{"compound": "ScCs6S4", "space_group": "P6_3mc", "method": "r2SCAN+rVV10", "magnetic moment [μ_B/atom]": 0.0}
{"compound": "InBiTe2", "space_group": "R-3m", "method": "HSE06", "magnetic moment [μ_B/atom]": 0.0}
{"compound": "FeBi2NaO6", "space_group": "R3", "method": "r2SCAN+U", "magnetic moment [μ_B/atom]": 0.0}
{"compound": "GaTi3C4", "space_group": "Pm-3m", "method": "r²SCAN", "magnetic moment [μ_B/atom]": 0.0}
{"compound": "Mg3Se2S", "space_group": "P-3m1", "method": "HSEsol", "magnetic moment [μ_B/atom]": 0.0}
{"compound": "HfZr4C4", "space_group": "P-1", "method": "r²SCAN", "magnetic moment [μ_B/atom]": 0.0}
{"compound": "Sn2CuCoSc2", "space_group": "Pmc2_1", "method": "r2SCAN+rVV10", "magnetic moment [μ_B/atom]": 0.0}
{"compound": "monoclinic CaGe2O5", "method": "r2SCANh", "magnetic moment [μ_B/atom]": 0.0}
{"compound": "Zn2LiF5", "space_group": "C2/c", "method": "r²SCAN", "magnetic moment [μ_B/atom]": 0.0}
{"compound": "YPtAl", "space_group": "Pnma", "method": "r²SCAN", "magnetic moment [μ_B/atom]": 0.0}
{"compound": "Al3InP4", "space_group": "P-43m", "method": "r2SCAN+rVV10", "magnetic moment [μ_B/atom]": 0.0}
{"compound": "CaAs2P", "space_group": "P-1", "method": "r²SCAN", "magnetic moment [μ_B/atom]": 0.0}
{"compound": "Ni3GeS", "space_group": "Pnma", "method": "r2SCAN+rVV10", "remark": "the magnetic order is undecided", "magnetic moment [μ_B/atom]": 0.1}
{"compound": "Bi3Sn9Ba4", "space_group": "P6_3/mmc", "method": "r2SCAN+rVV10", "magnetic moment [μ_B/atom]": 0.0}
{"compound": "InSiS3", "space_group": "R-3", "method": "r²SCAN", "magnetic moment [μ_B/atom]": 0.0}
{"compound": "Zn2Al4Si5O18", "space_group": "Cccm", "method": "r²SCAN", "magnetic moment [μ_B/atom]": 0.0}